Calculated properties

Compound	Symmetry	Method	Electron effective mass [m_e]
rhombohedral scandium aluminum nitride Sc5Al2N7	R-3m, #166	r²SCAN	0.33